Computed values

Formula, Symmetry, System, Theory, Remark, Result
clean Mo(110) vs. SiOCH modelled as methylated a-SiO2 with 2.8 Si-CH3/nm² and 1.4 OH/nm², -, "initial uptake of bis(ethylcyclopentadienyl)ruthenium after the inhibitor (dimethylamino)trimethylsilane (100 Pa; a layer with a one-molecule gap in each cell wherever it stays, which leaves SiOCH with none), precursor at 10 Pa", transition-state theory on r²SCAN+rVV10 (no better than guessing on published processes), "this method missed its lab check on sticking probabilities; first steps on ideal surfaces, not a film's selectivity; one patch of a glass that a learned potential made; the slab may have a lower form; this approach missed its lab check on selectivity; uptake on Mo(110) may be too high; uptake on SiOCH may be too high", log10(R_Mo(110)/R_SiOCH) for uptake at 250 °C 18.6; log10(R_Mo(110)/R_SiOCH) for uptake at 350 °C 15.6
"B_Si in CoSi(100) (Co/Si-terminated, site depth 0.6 Å)", -, -, BEEF-vdW on rescaled rev-vdW-DF2 geometries, the same calculation in rev-vdW-DF2 missed its lab check on pure metals, "solute segregation energy (zero at the corresponding site 4.4 Å deep, negative where this site is more stable) 0.11 eV"
bare ruthenium(0001), -, "reaction Ru(dmbd)(CO)3 → Ru(dmbd)(CO)2* + CO* (Ru(dmbd)(CO)3 = tricarbonyl(2,3-dimethylbutadiene)ruthenium) at a full inhibitor layer of bis(dimethylamino)dimethylsilane (bound by SiMe2(NMe2)2 → SiC6H17N2* + ½ H2; 1.9 per nm²), 1.57 nm² cell, gas at 10 Pa", transition-state theory on r²SCAN+rVV10, "not checked against measurements; from a constrained structure, not a true saddle; the inhibitors move aside, over an unknown barrier; the top may be a constrained point on the way into the layer; with estimated vibrations", "log10 of the net rate per site in s⁻¹ at 150 °C, for this reaction in the absence of competing ones -12.5; log10 of the net rate per site in s⁻¹ at 250 °C, for this reaction in the absence of competing ones -10.6; log10 of the net rate per site in s⁻¹ at 350 °C, for this reaction in the absence of competing ones -9.3"
parallel-stacked bilayer MoSe2 along the AbA BcB → AbA CaC sliding path, -, "at +1% biaxial strain, sites lettered from the bottom, anions in capitals", LDA, the same calculation in r2SCAN+rVV10 missed its lab check, shear domain wall width (Frenkel-Kontorova model) 3.30 nm
bare TiN(100), -, "S atom (bonded to 2 H, and to Ti of the surface) of intact adsorbed H2S, coverage 0.86 per nm²", r²SCAN+rVV10, -, bond distance R(S–H) 1.35 angstrom; adsorbate–substrate bond distance d(S–Ti) 2.70 angstrom; vertical position with respect to the top non-H surface atom prior to adsorption 2.6 angstrom
am-HfO2 with a surface OH concentration of 6.7 per nm², -, "Cl atom (in Cl4MoO; bonded to Mo, and to Hf of the surface) of reacted MoOCl4 (split into Cl3MoO (on O) and Cl (on Hf)), coverage 0.84 per nm²", r²SCAN+rVV10, "one small patch, and a learned potential made the glass; other products may be lower", bond distance R(Cl–Mo) 2.91 angstrom; adsorbate–substrate bond distance d(Cl–Hf) 2.55 angstrom; vertical position with respect to the top non-H surface atom prior to adsorption 0.9 angstrom
ZrO2, No. 137, "platinum on the zirconium site, with the pure elements as reservoirs", HSE06, an unsure finite-size correction; a hybrid suits this metal reservoir poorly; not checked against measurements, "defect formation energy ΔH_D,q (q = +6, E_F = E_V) 4.19 eV"
4H-SiC, P63mc, interstitial Ta, DD-RSH-CAM, -, nearest-neighbor Ta-C distance (charge state +5) 2.00 angstrom; nearest-neighbor Ta-C distance (charge state +4) 1.95 angstrom; nearest-neighbor Ta-C distance (charge state +3) 1.92 angstrom; nearest-neighbor Ta-C distance (charge state +2) 2.03 angstrom; nearest-neighbor Ta-C distance (charge state +1) 2.11 angstrom; nearest-neighbor Ta-C distance (charge state 0) 2.19 angstrom
gas-phase reaction Cu3I3 → 3 CuI, -, -, ωB97M-V//PBE0-D3(BJ), "not checked against measurements; unsure, as CCSD(T) disagrees", ΔH_d at 298 K (dissociation) 494.3 kJ mol⁻¹
bare α-Al2O3(0001), -, "reaction AlMe3 → AlMe2* + Me* (dissociative adsorption), 1.37 nm² cell", r²SCAN+rVV10, the path is probably at a poor site, "change in the cell's outward dipole (with the products adsorbed, from the surface before the step) -0.41 e Å"
a shorted capacitor of polar (Pca21) Hf0.5Zr0.5O2 (111) between Ru(0001) electrodes, -, "6 cation planes thick, ordered alloy, hcp Ru strained to fit the film, abrupt single-domain model, polarization counted from cubic fluorite, polarized from bottom to top, with one O vacancy just under cation plane 2 from the bottom (by its place in the cubic fluorite), on a site that is threefold in the bulk, one per 45 Å², neutral cell, planes counted from the interface that the polarization points away from", r²SCAN+rVV10, not checked against measurements; the defect is spread over several sites, "band shift ΔE in cation layer 1 (defective minus pristine, Fermi levels aligned) -0.11 eV; band shift ΔE in cation layer 2 (defective minus pristine, Fermi levels aligned) -0.04 eV; band shift ΔE in cation layer 3 (defective minus pristine, Fermi levels aligned) -0.09 eV; band shift ΔE in cation layer 4 (defective minus pristine, Fermi levels aligned) -0.03 eV; band shift ΔE in cation layer 5 (defective minus pristine, Fermi levels aligned) -0.01 eV; band shift ΔE in cation layer 6 (defective minus pristine, Fermi levels aligned) 0.00 eV"
the gas-phase reaction Te(NMe2)2 + H2O → Te(NMe2)(OH) + HNMe2, -, -, transition-state theory on CCSD(T)//PBE0-D3(BJ), not checked against measurements; the barrier from the reactants' complex may be much higher, log10 of the reaction frequency per molecule (s⁻¹) in 100 Pa of co-reactant at 200 °C -2.1; log10 of the reaction frequency per molecule (s⁻¹) in 100 Pa of co-reactant at 300 °C -1.2; log10 of the reaction frequency per molecule (s⁻¹) in 100 Pa of co-reactant at 400 °C -0.6
Σ75 (7-51)[11-2] symmetric tilt grain boundary in rock-salt MgO, -, -, r2SCAN, -, "radius of the largest interstitial hole, to the nearest nucleus 2.19 angstrom"
bare anatase TiO2(101), -, "ordered monolayer of the phosphonic acid C12H27O3P (R-PO(OH)2 → RPO3H* + H*, R = dodecyl, H* on a surface anion)", optB88-vdW on rev-vdW-DF2 geometries, "not checked against measurements; a small difference, which magnifies errors", differential reaction energy per molecule from 2.58 to 3.45 molecules/nm² (negative = favorable) -3.3 eV
α-cristobalite SiO2(101) with 4.9 single silanols per nm², -, "Hf atom (in C2H8AlHfO3; bonded to 3 O, and to 2 O of the surface) of the adsorbed product of the step Hf-O-H* + AlMe3 → Hf-O-AlMe2* + CH4 (earlier: HfCl4 binds at O-H and loses Cl as HCl, then H2O replaces the grafted group's Cl with OH, releasing HCl (three times)), coverage 0.61 per nm²", r²SCAN+rVV10, the product may have lower forms, smallest bonded Hf–O distance 1.95 angstrom; largest bond length d(Hf–O) 2.07 angstrom; shortest Hf–O bond length to the surface 1.93 angstrom; d_max(Hf–O_surf) 2.25 angstrom; vertical position with respect to the top non-H surface atom prior to adsorption 1.0 angstrom
the gas-phase ion-pair formation e⁻ + MoPhF5 → MoPhF4⁺ (rearranged) + F⁻ + e⁻, -, -, ωB97M-V//ωB97X-D3(BJ), not checked against measurements; a ground state's spin is unsure, 0 K thermochemical limit for the reaction 8.13 eV
amorphous indium gallium oxide with an atomic In:Ga ratio of 1:1, -, "O atom (bonded to 3 In and 1 Ga at 1.93 to 2.57 Å), defect-free, quenched sample 2", r2SCAN, such values missed their lab check; a learned potential made the glass, ¹⁷O quadrupole coupling C_Q (eQV_zz/h) -2.75 MHz; asymmetry parameter of the nuclear quadrupole interaction 0.75
gas-phase dissociative ionization e⁻ + ZrMeCl → ZrCl + CH3⁺ + 2 e⁻, -, -, B2GP-PLYP-D3(BJ)//ωB97X-D3(BJ), not checked against measurements; a ground state's spin is unsure, 0 K thermochemical limit for the reaction 12.91 eV
"slab model of the monoclinic Hf0.5Zr0.5O2 (-111) surface (P21/c, free-standing, 5 cation layers)", -, "Hf and Zr in alternate planes, at +3% biaxial strain, bare", r²SCAN+rVV10, not checked against measurements; the k-mesh can miss a band edge, two-surface average ionization energy (IE) 6.71 eV; χ (mean of both faces) 2.67 eV; calculated bandgap energy (counting any surface states) 4.0 eV
CHNH2* → NH2* + CH* on Ni/Si-terminated NiSi(111), -, -, harmonic transition-state theory on rev-vdW-DF2, this method missed its lab check on barriers, "log10 of the rate constant of the forward reaction in s⁻¹ at 200 °C 6.9; log10 of the rate constant of the forward reaction in s⁻¹ at 300 °C 8.1; log10 of the rate constant of the forward reaction in s⁻¹ at 400 °C 9.0; log₁₀(k_−1/s⁻¹), reverse step, per site with θ = 1 for each reacting adsorbate, T = 300 °C 1.0"
"SiH3OCH(CH2N(CH3)2)(CH3)(ad) on the (100) face of delta-phase Ni2Si ending in a layer of Ni (b axis shortest, c axis longest)", -, -, optB88-vdW//rev-vdW-DF2, "the same calculation in rev-vdW-DF2 missed its lab check on binding energies; some starts fell apart, so it may be short-lived", harmonic free energy of adsorption at 10 Pa and 200 °C -1.52 eV; harmonic free energy of adsorption at 10 Pa and 300 °C -1.21 eV; harmonic free energy of adsorption at 10 Pa and 400 °C -0.90 eV
gas-phase DEA reaction MoCl5 + e⁻ → MoCl4⁻ + Cl, -, -, B2GP-PLYP-D3(BJ)//ωB97X-D3(BJ), not checked against measurements, 0 K thermochemical limit for the reaction -0.65 eV
TaRuSi, Ima2, "r2SCAN structure, axes c < a < b", r²SCAN + SOC + Boltzmann transport with a constant mean free path, not checked against measurements, "Δρ_⊥/ρ_0 (orbital, averaged over three axes, Bλ = 100 T·nm) 3.0 %; Δρ_⊥/ρ_0 (orbital, averaged over three axes, Bλ = 1000 T·nm) 98 %; ordinary (orbital) longitudinal magnetoresistance averaged over three axes at a field–mean-free-path product of 100 T nm 1.0 %; ordinary (orbital) longitudinal magnetoresistance averaged over three axes at a field–mean-free-path product of 1000 T nm 22 %"
amorphous InGaZnO_x (In/Ga/Zn molar ratio 4/2/3), -, "In atom (bonded to 4 O at 1.97 to 2.14 Å), defect-free, quenched sample 5", r2SCAN, "such values missed their lab check, which had only other elements; a learned potential made the glass", indium-115 quadrupolar coupling C_Q -350 MHz; asymmetry parameter of the nuclear quadrupole interaction 0.48